* Ag1 In1 La1 Mg1 (110) (F-43m), 7.7 Å thick: DFT-HSE06 (remark: doubtful: it includes the strain energy of another functional's geometry) surface energy σ 0.82 J/m2
* Ag8 Cu1 (010) (P-1), 9.7 Å thick: DFT-HSE06 (remark: doubtful: it includes the strain energy of another functional's geometry) surface energy σ 0.94 J/m2
* magnesium metagermanate ilmenite (10-11), 8.2 Å thick: rigid-ion Morse (force field) surface energy σ 1.93 J/m2
* Fe4B3 (C2/c), (001) surface, 11.1 Å film: SevenNet-l3i5 (machine-learned potential) surface energy σ 3.00 J/m2